First-principles data

* model 2 of the a-SiO2/a-InGaZnO4 interface with a nearby O vacancy and added N, in the amorphous SiO2, 5.7 Å away from interface 1: hybrid DFT (HSE06) (remark: one site in one model; not checked against measurements) binding energy with respect to atomic N (positive = exothermic binding), q = +1 → +1 4.41 eV, binding energy with respect to atomic N (positive = exothermic binding), q = 0 → 0 4.53 eV, detachment energy of nitrogen as a free atom when the Fermi level lies at the valence band edge of amorphous InGaZnO4 1.49 eV, Eb(N) at EF = midgap of a-InGaZnO4 (vs. free N atom, Eb > 0 means bound) 3.86 eV, energy required to remove the N atom to a free atom, with the Fermi level at the CBM of amorphous InGaZnO4 4.66 eV